1. amorphous 3:1:1 indium-gallium-zinc oxide, In atom (bonded to 5 O; to 6 O without the defect; 3.87 Å from the defect) at an O vacancy (charge 0; the missing O was bonded to 3 In; nearest metals In at 1.7 Å, In at 2.0 Å, In at 2.6 Å, Zn at 3.3 Å and In at 3.6 Å): r2SCAN (remark: such values missed their lab check, which had only other elements; a learned potential made the glass) quadrupole coupling C_Q of ¹¹⁵In -349 MHz, field-gradient asymmetry η 0.49
2. Al grown pseudomorphically on Pd(110): r2SCAN+rVV10 (remark: this method missed its lab check on wetting; the program warned about an electronic state; the slab's magnetism may be an artefact) energy per atom to add monolayer 1 from the unstrained bulk metal (negative if it wets) -2.14 eV, energy per atom to add monolayer 2 from the unstrained bulk metal 0.03 eV, energy per atom to add monolayer 3 from the unstrained bulk metal -0.23 eV, change in surface energy from the first monolayer, against the bulk metal -3.21 J/m², binding energy per atom of the first monolayer against free atoms (positive if bound) 5.88 eV, energy per atom to bury the first monolayer under the substrate's top layer -0.11 eV
3. HfO$_2$ in the tetragonal P42/nmc structure with Pb replacing 9.38% of the cations, charge-balanced by vacancies on 4.69% of the O sites, zero pressure, one Hf$_{29}$Pb$_3$O$_{61}$ SQS: r2SCAN+rVV10 (remark: the tetragonal cell is distorted, and is tetragonal only on average) effective coordination number of Pb 6.0, mean bond length of Pb 2.438 Å, effective coordination number of Hf 6.6, mean bond length of Hf 2.133 Å, effective coordination number of O 3.4, mean bond length of O 2.141 Å
4. dissociative ionization of gaseous Pt(PF$_3$)$_3$ to Pt(PF$_3$)$_2$⁺ + PF$_3$ + 2e⁻ by electron impact: B2GP-PLYP-D3(BJ)//ωB97X-D3(BJ) (remark: not checked against measurements) thermochemical threshold energy at 0 K 10.16 eV
5. amorphous 1:3:2 indium-gallium-zinc oxide, O atom (bonded to 1 In, 2 Ga and 1 Zn at 1.93 to 2.21 Å), quenched sample no. 3, free of defects: r2SCAN with semicore states (remark: such values missed their lab check; a learned potential made the glass; the sign means little, as η is near 1) quadrupole coupling C_Q of ¹⁷O -2.71 MHz
6. CF$_3$CO* dissociation to CF$_2$CO* + F* at the (211) surface of rhodium: optB88-vdW//rev-vdW-DF2 (remark: not checked against measurements) reaction energy (each species adsorbed separately) -0.69 eV
7. amorphous HfO$_2$ with 6.7 OH/nm², isopropoxodimethylaluminium adsorbed, 1.19 nm² periodic slab, gas held at 10 Pa: transition-state theory on ωB97M-V//r2SCAN+rVV10 (remark: not checked against measurements; includes a rearrangement of the surface; one patch of a glass that a learned potential made) log10 of the equilibrium fractional coverage by the intact molecule, ignoring reactions (250 °C) 0.0
8. diamond cubic Si (No. 227), defect pair of a substitutional In atom and a substitutional Ga atom (In$_{\mathrm{Si}}$–Ga$_{\mathrm{Si}}$), charge -1, spin 1/2, about C3v symmetry, nucleus: Si with 4 Si at 2.35 to 2.36 Å, 3.65 Å from the atom with the most spin, mean of 3 alike: DD-PBE0 on HSE06 geometries (remark: the isotropic part lacks core polarization) isotropic ²⁹Si hyperfine coupling a -23.2 MHz, axial ²⁹Si hyperfine coupling b (A∥ = a + 2b) -3.89 MHz
9. H/Ni(110) with 8.8 H atoms nm⁻² adsorbed on the originally clean surface, 0.68 nm² surface cell: r2SCAN+rVV10 (remark: its electronic state is in doubt) mean Bader charge (added H bonded to 3 Ni) -0.30 e, mean H-Ni bond length (added H bonded to 3 Ni) 1.693 Å
10. added carbon atom in amorphous WSi$_2$, in one cell, at the highest saddle of the easiest endless path, with nearby atoms Si 1.84, Si 1.85, Si 1.89, Si 2.33, W 2.58 Å away: r2SCAN (remark: a learned potential made the glass; no mode is imaginary here, as the unstable one also moves the host) vibrational frequency of C in the fixed host (lowest of three modes) 181 cm⁻¹, vibrational frequency of C in the fixed host (middle of three modes) 707 cm⁻¹, vibrational frequency of C in the fixed host (highest of three modes) 773 cm⁻¹
11. gas-phase reaction SnCl4(SMe2) → SnCl4 + Me2S: PBE0-D3(BJ) Sn-S distance to the leaving ligand in the reactant 2.739 Å, total Wiberg-Mayer bond order to the leaving ligand 0.39, relaxed force constant of the bond that breaks 45 N/m, Bader charge on the leaving ligand in the reactant 0.18 e, electronic dissociation energy to unrelaxed fragments 106 kJ/mol
12. pair of neutral Cd and Bi atoms in vacuum, lowest-energy spin-unrestricted solution found: scalar-relativistic MP2 (remark: unlike r2SCAN's) net number of unpaired spins (2.4 Å apart) 3